Calculated properties

NaZr2VF11 (C2/m)
functional: r2SCAN+rVV10
calculated widest band gap in the vicinity of the Fermi level: 1.730 eV
calculated HOMO-LUMO gap: 1.730 eV

Ni3Sn (P63/mmc), Zn substituting for Sn, 1 in 6
functional: HSE06
remark: doubtful: the average over energy may be far from the value at the Fermi level itself, and can even change the other way
density of states N(E) averaged over approximately EF ± 0.4 eV: 0.460 states/eV per atom

ordered Sn0.75Ge0.25O2 (Cm), neutral missing tin atom (site 2 of 3), 36-atom simulation cell
functional: r2SCAN+D3(BJ)
calculated widest band gap in the vicinity of the Fermi level: 1.339 eV
calculated HOMO-LUMO gap: 0.184 eV

HfNbMn2 (P4/mmm), (110) slab, 8.7 Å thick
functional: LDA
net magnetic moment μ: 0.39 μ_B/atom

perovskite YGaO3 (Pnma), (001) slab, 10.5 Å thick
functional: GGA-PBEsol
surface energy per unit area: 1.47 J m⁻²

CoPtAl2 (P4/mmm)
functional: HSE06
density of states N(E) averaged over approximately EF ± 0.4 eV: 0.200 states/eV per atom

Hf2Zr4Nb2CN7 (C2/m), closely spaced impurity pair
functional: r²SCAN
shortest C–C distance: 3.161 angstrom

La2Zn2CdGa2 (C2/m)
functional: r²SCAN
heat of formation: -0.52 eV/atom

BaPbSrCaTe4 (P2/m)
functional: TM
orientationally averaged effective hole mass (harmonic average): 0.562 m0
energy relative to the composition-weighted average of Ba2SrCaTe4 and Pb2SrCaTe4 in their P2/m forms: 22.61 meV atom⁻¹

CaPt3P (C2/m), neutral missing calcium atom, 30-atom simulation cell
functional: r²SCAN
mean outward NN displacement Δr around the defect: -0.029 angstrom
largest host-atom relaxation distance: 0.151 angstrom

Sc6NbO12 (R-3), neutral hydrogen in an interstitial position, 38-atom simulation cell
functional: GGA-PBEsol
density of states N(E) averaged over approximately EF ± 0.4 eV: 0.487 states/eV per atom

TiAgAl2 (I-4m2), (100) slab, 9.7 Å thick
functional: GGA-PBEsol
work function Φ: 4.25 eV

IrSbTe (P213), (001) slab, 9.6 Å thick
functional: LDA
surface energy per unit area: 1.40 J m⁻²

ordered Cd0.75Zn0.25S0.75Te0.25 (Cm), (010) slab, 10.3 Å thick
functional: r²SCAN
surface energy per unit area: 0.26 J m⁻²

BeCdSi2P4 (I-4)
functional: vdW-DF3-opt1
volume per atom: 18.8 Å3/atom

Ba5V5O14 (P-3m1), phosphorus incorporated on the vanadium sublattice (site 2 of 3), 1/5 substitution
functional: r²SCAN
ΔE_sub: 2.88 eV